{"formula": "a-InGaZnO₄ at a low density of 5.53 g/cm³", "case": "In atom (neighbours O at 2.10, 2.13, 2.19, 2.22, 2.26 and 2.27 Å; nearest metal Zn at 3.06 Å; 4.82 Å from the defect) at an O vacancy (charge +1; the missing O was bonded to 3 In and 1 Ga; nearest metals Ga at 1.8 Å, In at 2.3 Å, In at 2.5 Å, In at 2.7 Å and Ga at 3.3 Å)", "xc": "r2SCAN", "remark": "not checked against measurements; a learned potential made the glass; this method's Ga and In couplings were 30 to 70% too small in two measured radicals; the isotropic part lacks core polarization; this form is never the stable one in HSE06", "isotropic hyperfine constant A_iso of ¹¹⁵In [MHz]": 98.0, "smallest-magnitude principal value of the ¹¹⁵In hyperfine tensor [MHz]": 94.0, "¹¹⁵In hyperfine coupling tensor principal component (intermediate in magnitude) [MHz]": 95.0, "¹¹⁵In hyperfine coupling tensor principal component (largest in magnitude) [MHz]": 105}
{"formula": "a-InZnO (In:Zn = 1:1)", "case": "In atom (neighbours O at 2.15, 2.19, 2.20, 2.21, 2.21 and 2.29 Å; nearest metal Zn at 2.98 Å; 5.6 Å from the defect) at an O vacancy (charge +1; the missing O was bonded to 2 In and 1 Zn; nearest metals In at 2.0 Å, Zn at 2.1 Å, In at 2.3 Å, In at 3.1 Å and Zn at 3.8 Å)", "xc": "HSE06 on r2SCAN geometries", "remark": "not checked against measurements; a learned potential made the glass; it may ionize in a larger cell; this method's Ga and In couplings were 30 to 70% too small in two measured radicals; the isotropic part lacks core polarization; this form is never the stable one in HSE06", "isotropic hyperfine constant A_iso of ¹¹⁵In [MHz]": 64.1, "smallest-magnitude principal value of the ¹¹⁵In hyperfine tensor [MHz]": 62.5, "¹¹⁵In hyperfine coupling tensor principal component (intermediate in magnitude) [MHz]": 62.7, "¹¹⁵In hyperfine coupling tensor principal component (largest in magnitude) [MHz]": 67.1}